DFT results

## interstitial H near the interface of Al2O3 on As-terminated In0.5Ga0.5As(001), 9.2 Å into the In0.5Ga0.5As from interface 1, the upper As-terminated (001) face of In0.5Ga0.5As against Al2O3, bonded to 1 As + 1 In at charge +1, bonded to 1 Ga at charge -1
HISS results
remark: one site in one model; one charge is only metastable; its depth differs with its charge; the same calculation in HSE06 missed its lab check
(+1/-1) charge transition level above the VBM of In0.5Ga0.5As: 0.95 eV